Task: estimate the r²SCAN+U result for MgMn4O8 (Pc).
Answer: mean Bader basin volume (Mg) 5.4 Å³, mean Bader basin volume (Mn) 7.4 Å³ and mean Bader basin volume (O) 13.5 Å³

Q: What does r2SCAN give for Nb2AuGa3 (P63/mmc)?
A: The mean Bader basin volume (Nb) is 16.6 Å³, the mean Bader basin volume (Au) is 20.5 Å³ and the mean Bader basin volume (Ga) is 13.9 Å³.

Q: What does r2SCAN give for LaPt4Y2 (Immm)?
A: The mean Bader basin volume (La) is 20.9 Å³, the mean Bader basin volume (Y) is 14.9 Å³ and the mean Bader basin volume (Pt) is 26.7 Å³.

Task: estimate the r2SCAN result for olivine-type GeNaO4Sm.
Answer: mean Bader basin volume (Na) 8.5 Å³, mean Bader basin volume (Sm) 16.2 Å³, mean Bader basin volume (Ge) 8.1 Å³ and mean Bader basin volume (O) 17.2 Å³

Task: estimate the r2SCAN result for B6Co20Mn3 (Fm-3m).
Answer: mean Bader basin volume (Mn) 10.3 Å³, mean Bader basin volume (Co) 10.4 Å³ and mean Bader basin volume (B) 7.5 Å³

Task: estimate the r²SCAN+U result for NdNiO3 (Pnma).
Answer: mean Bader basin volume (Nd) 15.4 Å³, mean Bader basin volume (Ni) 7.2 Å³ and mean Bader basin volume (O) 11.0 Å³

Q: What does r2SCAN give for Ni2PdRu (P4/mmm)?
A: The mean Bader basin volume (Ni) is 10.5 Å³, the mean Bader basin volume (Ru) is 13.7 Å³ and the mean Bader basin volume (Pd) is 14.7 Å³.

Task: estimate the r2SCAN result for InPd6Sc5 (Immm).
Answer: mean Bader basin volume (Sc) 10.7 Å³, mean Bader basin volume (Pd) 23.4 Å³ and mean Bader basin volume (In) 19.4 Å³

Q: What does r²SCAN+U+rVV10 give for Cl8CsMn2Pb (P-3)?
A: The mean Bader basin volume (Cs) is 38.1 Å³, the mean Bader basin volume (Pb) is 20.9 Å³, the mean Bader basin volume (Mn) is 13.7 Å³ and the mean Bader basin volume (Cl) is 32.3 Å³.

Q: What does r2SCAN give for Ir3MgSb3Ta2 (Cc)?
A: The mean Bader basin volume (Mg) is 5.8 Å³, the mean Bader basin volume (Ta) is 14.9 Å³, the mean Bader basin volume (Ir) is 24.9 Å³ and the mean Bader basin volume (Sb) is 23.2 Å³.

Task: estimate the r2SCAN result for Ba6PtRh2 (P-31m).
Answer: mean Bader basin volume (Ba) 38.9 Å³, mean Bader basin volume (Rh) 43.2 Å³ and mean Bader basin volume (Pt) 47.6 Å³

Task: estimate the r²SCAN+U+rVV10 result for Cl6MgMnRb (C2).
Answer: mean Bader basin volume (Rb) 28.5 Å³, mean Bader basin volume (Mg) 5.4 Å³, mean Bader basin volume (Mn) 9.5 Å³ and mean Bader basin volume (Cl) 31.6 Å³

Task: estimate the r²SCAN+rVV10 result for Ag6PtCl12 (R-3).
Answer: mean Bader basin volume (Ag) 18.7 Å³, mean Bader basin volume (Pt) 14.3 Å³ and mean Bader basin volume (Cl) 25.2 Å³

Task: estimate the r2SCAN result for In3Pd12Sb (P4/mmm).
Answer: mean Bader basin volume (Pd) 16.3 Å³, mean Bader basin volume (In) 14.7 Å³ and mean Bader basin volume (Sb) 16.8 Å³

Q: What does r2SCAN give for CeFN (P4/nmm)?
A: The mean Bader basin volume (Ce) is 16.4 Å³, the mean Bader basin volume (N) is 13.9 Å³ and the mean Bader basin volume (F) is 13.6 Å³.

Task: estimate the r2SCAN result for Al5Ni4Rh (P4/mmm).
Answer: mean Bader basin volume (Ni) 17.7 Å³, mean Bader basin volume (Rh) 21.4 Å³ and mean Bader basin volume (Al) 5.7 Å³